Compound, Symmetry, System, Method, Remark, Result
Hg2ZnCd3S2Se4, P1, -, HSE06, -, Voigt–Reuss–Hill shear modulus 18.79 GPa; Young's modulus (Voigt–Reuss–Hill average) 50.59 GPa; ΔH_mix relative to HgZn2SSe2 (Cm) and HgCd2SSe2 (Cm) 2.503 meV atom⁻¹; Poisson's ratio (Voigt–Reuss–Hill average) 0.346; polycrystalline longitudinal sound velocity 3.622 km/s; isotropic aggregate VS 1.756 km/s
MgPb3Se2Te2, R3m, "Sb substituting for Se (next to 3 Mg and 3 Pb), 1 in 8", r2SCAN, doubtful, length of lattice vector c 43.32 Å
La2Nb25C27, R-3m, large pair separation, PBEsol, -, "near-Fermi-level density of states (DOS, window half-width ≈ 0.4 eV) 0.370 states/eV per atom"
Ba3LaO4, C2/m, -, PBEsol, -, ΔHf -2.72 eV/atom